| compound | system | method | remark | transition-state energy relative to the gas-phase reactant [eV] |
|---|---|---|---|---|
| HCHO* → CH₂* + O* on Ru(0001) precovered with 1.3 dmbd nm⁻² | 1.59 nm² cell, dmbd: 2,3-dimethylbutadiene | rev-vdW-DF2 | this method missed its lab check on clean surfaces' barriers; any barrier to entering the layer is left out | -0.56 |